{"compound": "BeCs2Te2", "space_group": "Ibam, no. 72", "method": "HSE06", "theoretical band gap [eV]": 3.25}
{"compound": "CuDy2LiO2Se2", "space_group": "P-4m2, no. 115", "method": "HSE06", "remark": "4f levels left out", "theoretical band gap [eV]": 2.94}
{"compound": "LiLa4PdO8", "space_group": "Cmmm", "method": "HSE06", "theoretical band gap [eV]": 1.24}
{"compound": "FeOF", "space_group": "P2_1/c, no. 14", "method": "HSE06", "theoretical band gap [eV]": 3.66}
{"compound": "Ga2Cu4YCaSr4O14", "space_group": "C2, no. 5", "method": "HSE06", "theoretical band gap [eV]": 0.00}
{"compound": "TaFeKS3", "space_group": "P2_1/m, no. 11", "method": "HSE06", "theoretical band gap [eV]": 0.41}
{"compound": "CdC2H3PO3·H2O", "space_group": "Pmn2_1, no. 31", "method": "HSE06", "theoretical band gap [eV]": 5.47}
{"compound": "Rh3InTe5", "space_group": "P2/m, no. 10", "method": "r²SCAN", "theoretical band gap [eV]": 0.00}
{"compound": "MgRa2F6", "space_group": "I4/mmm, no. 139", "method": "HSE06", "theoretical band gap [eV]": 8.52}
{"compound": "BaGdCuTe3", "space_group": "Cmcm", "method": "HSE06", "theoretical band gap [eV]": 1.15}
{"compound": "C7H5O2Cl", "space_group": "P-1", "method": "HSE06", "theoretical band gap [eV]": 4.20}
{"compound": "BaY2TiN4", "space_group": "Cmcm", "method": "r²SCAN", "theoretical band gap [eV]": 1.63}
{"compound": "Y5GaSi2", "space_group": "I4/mcm", "method": "r²SCAN", "theoretical band gap [eV]": 0.00}
{"compound": "hexagonal Ge2Sb2Te5", "experiment": "optical gap 0.5 eV (hexagonal)", "method": "HSE06", "theoretical band gap [eV]": 0.00}
{"compound": "Ti2Ca2O5Se2", "space_group": "C2/m, no. 12", "method": "HSE06", "theoretical band gap [eV]": 0.96}
{"compound": "Mo2Y5C7", "space_group": "Cmmm, no. 65", "method": "r²SCAN", "theoretical band gap [eV]": 0.00}